{"compound": "AgLiSc2Se3Te", "space_group": "P1", "method": "DFT (r2SCAN)", "atomic volume [Å³/atom]": 29}